Simulation summary

formula & symmetry & system & method & remark & result \\
\hline
InGaZnO4 & P2/m & N on O's site, Ga and Zn ordered in rows, charge 0, spin 1/2, on the O site with 2 Ga and 2 Zn at a mean 2.03 Å, about Cs symmetry, nucleus: Zn with 1 N at 1.98 Å and 3 O at 1.98 to 2.00 Å, 1.98 Å from the atom with the most spin & hybrid DFT (HSE06) & the isotropic part lacks core polarization & isotropic ⁶⁷Zn hyperfine coupling a -23.3 MHz; axial ⁶⁷Zn hyperfine coupling b (A∥ = a + 2b) -1.39 MHz \\
amorphous SiO2 with 4.1 OH per nm² & - & band of the rock of CH3 bonded to Si (mixed with the antisymmetric Si-C stretch of CH3 bonded to Si; the 3rd highest in wavenumber of 3 such; one mode per cell) at the reacting site after the step O-H* + SiMe3(NMe2) → O-SiMe2(NMe2)* + CH4, 1.5 nm² cell & rev-vdW-DF2 & not checked against measurements; one small patch, and a learned potential made the glass; the product may have lower forms & infrared intensity (per cell, field normal to the surface) 0.9 km/mol \\
Ru(CH2CHCHCH2)* + O* → Ru(CH2CHCHCH)* + OH* on Ru(10-11) & - & - & harmonic transition-state theory on optB88-vdW//rev-vdW-DF2 & the same calculation in rev-vdW-DF2 missed its lab check on barriers & log10 of the forward rate constant in s⁻¹ (200 °C, per site at unit coverages) -1.0; log10 of the forward rate constant in s⁻¹ (300 °C, per site at unit coverages) 1.5; log10 of the forward rate constant in s⁻¹ (400 °C, per site at unit coverages) 3.2; log10 of the backward rate constant in s⁻¹ (300 °C, per site at unit coverages) 4.4 \\
CH2CH2OH adsorbed on Rh(111) & - & - & r2SCAN+rVV10//rev-vdW-DF2 & the same calculation in rev-vdW-DF2 missed its lab check; the slab's lower magnetic state isn't used & formation energy (against CH4(g), H2O(g) and H2(g)) 1.38 eV \\
NH2- and NH-covered beta-phase Si3N4(0001) (6.0 and 6.0 per nm², respectively) & - & Al atom (bonded to 3 Cl, and to N of the surface) of intact adsorbed AlCl3, coverage 0.67 per nm² & PBEsol ΔSCF on r2SCAN+rVV10 geometries & not checked against measurements & core-level Al 2p3/2 binding-energy shift (relative to Al bonded to 3 Cl in gaseous AlCl3) -3.73 eV \\
H adatom layer on the (321) face of molybdenum & - & 1.11 nm² cell & RPBE//rev-vdW-DF2 & - & mean formation energy per adsorbate (0.9 per nm², against H2(g)) -0.69 eV; mean formation energy per adsorbate (2.7 per nm², against H2(g)) -0.64 eV; mean formation energy per adsorbate (5.4 per nm², against H2(g)) -0.64 eV; mean formation energy per adsorbate (8.1 per nm², against H2(g)) -0.63 eV; mean formation energy per adsorbate (10.8 per nm², against H2(g)) -0.61 eV; mean formation energy per adsorbate (13.5 per nm², against H2(g)) -0.54 eV \\
individual Mo atom on the (111) surface of Al & - & unreacted with the surface & DFT (PBEsol) & the same calculation in r2SCAN+rVV10 missed its lab check & binding energy against the free atom (positive if bound) 3.65 eV \\
monoclinic WCl4 (tungsten tetrachloride) & C2/m, #12 & - & rev-vdW-DF2 & has imaginary modes & volume 23.4 Å³ per atom \\
diamond cubic silicon & - & nitrogen on a lattice site complexed with tin on a lattice site, charge -1, Cs but nearly C3v symmetry, local vibrational mode: the highest of 2 & HSE06 at r2SCAN's lattice & - & harmonic wavenumber (64-site cell, one k-point) 692 cm-1 \\
amorphous Al2O3 with 7.2 OH/nm² & - & reaction [C6H6N]* + Mo(MeCp)(CO)2(NO) → [C6H6N]Mo(MeCp)(CO)(NO)* + CO (Mo(MeCp)(CO)2(NO) = dicarbonyl(methylcyclopentadienyl)(nitrosyl)molybdenum) at a full inhibitor layer of aniline (bound by aniline + OH* → C6H6N* + H2O; 4.5 per nm²), less one molecule per cell,, 1.11 nm² cell, gas at 10 Pa & transition-state theory on ωB97M-V//r2SCAN+rVV10 & not checked against measurements; an unconfirmed saddle; one patch of a glass that a learned potential made; the slab has a lower form; with estimated vibrations & Arrhenius activation energy of the reaction from the adsorbed state (250 °C) 1.79 eV; log10 of the rate constant of the reaction from the adsorbed state in s⁻¹ (250 °C) -5.9; log10 of the reverse rate constant in s⁻¹ (250 °C) 0.8; log10 of the reaction probability per collision (250 °C) -18.0 \\
single Cu adatom at a B-type step on Cu(111) with 50% W in the edge row, at every other site & - & - & transition-state theory on r2SCAN+rVV10 with PBEsol's prefactor & this method missed its lab check on barriers; the adatom is partly embedded, or the surface buckles under it; the added element's arrangement is assumed & rate per path of hopping along the step's foot (25 °C) 71 s⁻¹; rate per path of hopping along the step's foot (100 °C) 10000 s⁻¹; rate per path of hopping along the step's foot (250 °C) 3e+06 s⁻¹; rate per path of hopping along the step's foot (400 °C) 6.9e+07 s⁻¹ \\
LuNi2Ge2 & I4/mmm & r2SCAN structure & DFT (r2SCAN) & - & product ρλ of resistivity and mean free path (constant mean free path, along a) 12.2 ×10⁻¹⁶ Ω m²; product ρλ of resistivity and mean free path (constant mean free path, along c) 8.55 ×10⁻¹⁶ Ω m²; product ρλ of resistivity and mean free path (constant mean free path, from the conductivity's mean over directions) 10.7 ×10⁻¹⁶ Ω m² \\